{"formula": "O adatom on Rh(111) precovered with 9.9 F atoms per nm²", "case": "supercell area of 1.01 nm²", "xc": "rev-vdW-DF2", "shortest adsorbate-to-substrate O–Rh bond distance [Å]": 1.94}